Computed values

Task: estimate the GGA-PBE result for CaLu₂Te₄ in R3̄m, no. 166.
Answer: magnetization M 0.00 Bohr magnetons per atom

Task: estimate the r²SCAN+rVV10 result for LaY₃P₄ in R3̄m, no. 166.
Answer: ΔE_f -1.85 eV atom⁻¹

Task: estimate the DD-RSH-CAM with spin-orbit coupling result for NaGeB₃ in Cm, no. 8.
Answer: calculated band-gap energy 2.99 eV

Task: estimate the r2SCAN meta-GGA result for Ho₂NiSn₆ in Cmmm, no. 65.
Answer: ΔE_f -0.47 eV atom⁻¹